Computed values

We ran DFT (r2SCAN) on orthorhombic ordered ZnS0.25Se0.25Te0.5 (Pmm2) and found that its density is 6.318 g/cm³, its mean distance to the nearest neighbour is 2.613 Å, its lattice constant a is 3.818 Å, its lattice constant b is 5.461 Å, its lattice constant c is 7.913 Å and its mean distance from the Zn site to its 6 nearest neighbours is 2.752 Å.

When trigonal B3P2Sb (P3m1) is calculated with PET-OMat-S (machine-learned potential), the volume is 13.9 Å³/atom.

When Cu2CdI4 (P-42m) is calculated with GFN1-xTB (tight binding), the volume is 34.0 Å³/atom.

We ran hybrid DFT (HSE06) on InO (I4/mmm) (+1% biaxial strain in the (001) plane) and found that its theoretical band gap is 1.46 eV.

We ran TASK on orthorhombic InGa2BAs4 (Pmm2) (remark: doubtful) and found that its mean electron effective mass is 0.10 m_e.

When tetragonal W4AlGe (I422) is calculated with hybrid DFT (HSE06) (remark: without LO-TO splitting), the highest zone-center phonon frequency is 480 cm-1.

We ran HSE12s on La2CoRh2Ni (C2/m) (remark: doubtful: it relaxed to a cell whose proportions differ from the given one's by over 8%) and found that its density of states within about 0.4 eV of the Fermi level is 0.388 states/eV per atom.

We ran SCAN0 on trigonal ordered AlP0.5Sb0.5 (P3m1) and found that its theoretical smallest direct gap is 1.858 eV.

When tetragonal AcCuOTe (P4/nmm) is calculated with DFT-PBEsol (remark: without LO-TO splitting), the highest zone-center phonon frequency is 396 cm-1.

We ran DFT (r2SCAN) on ZnPbAsSb (Cc) and found that its density of states within about 0.4 eV of the Fermi level is 0.113 states/eV per atom.

We ran hybrid DFT (HSE06) on orthorhombic ordered YZn2Al0.5Ga1.5 (C222) and found that its density of states within about 0.2 eV of the Fermi level is 0.176 states/eV per atom.

When tetragonal Al4AsSe3 (I4/mmm) is calculated with DFT (r2SCAN), the formation energy is -0.45 eV/atom.

We ran SOGGA on orthorhombic La2PdIrIn4 (Amm2) and found that its density of states within about 0.4 eV of the Fermi level is 0.575 states/eV per atom and its energy of mixing from LaIrIn2 and LaPdIn2 in the Cmcm structure is 4.932 meV/atom.

When PdNi3Si4 (Amm2) (-2% biaxial strain in the (100) plane) is calculated with DFT-PBEsol, the volume is 11.8 Å³/atom.

When monoclinic K2SnPbF6 (Pm) is calculated with DFT (r2SCAN) (remark: doubtful: two programs disagree under PBEsol), the lattice constant c is 7.796 Å.

We ran DFT-PBEsol on Mg2Ge4Te2SSe3 (Cm) and found that its transverse speed of sound in a polycrystal is 2.187 km/s and its elastic Debye temperature is 255.8 K.